1. amorphous InGaZnO4, O atom (bonded to 1 In, 1 Ga and 1 Zn; 2.82 Å from the defect) at interstitial H (charge -1; as a hydroxyl; nearest metals Ga at 2.4 Å, Ga at 2.4 Å, Zn at 2.6 Å, Zn at 3.1 Å and Zn at 3.1 Å): r2SCAN (remark: not checked against measurements; a learned potential made the glass; metals trap two of the electrons, and in HSE06 such forms are almost never as stable as charge +1; includes a lasting rearrangement of the glass; without the cell's charged background, about 0.2 eV higher per unit of positive charge; with the core hole its sign may differ) initial-state O 1s binding-energy shift (relative to its element's mean in the defect-free film) -0.32 eV, initial-state O 1s binding-energy shift (relative to the same atom without the defect) -0.24 eV